rh-In2O3, +1.5% biaxial strain in the (11-20) plane, other dimensions held / DFT-LDA / calculated VBM–CBM gap: 0.91 eV [observed: unstrained In2O3 (corundum (α), R-3c): optical gap 3.7 eV]
Na6B2AsP3 (R3) / HSE / calculated VBM–CBM gap: 2.38 eV
Ag1 Ca1 Ge2 Mn1 (No. 22) / HSE / calculated VBM–CBM gap: 0.00 eV
ScInSe2 (R-3m) / r2SCAN50 / calculated VBM–CBM gap: 2.40 eV
Se3 Te1 Ti1 Zr1 (No. 156) / rVV10 / calculated VBM–CBM gap: 0.00 eV
Cu1 Ta1 (No. 63), on the lattice of TaIr / HSE / calculated VBM–CBM gap: 0.00 eV
Cu1 V3 Zn1 (No. 107) / HSE / calculated VBM–CBM gap: 0.00 eV
Au2 Cr1 O2 (No. 164) / HSE / calculated VBM–CBM gap: 0.00 eV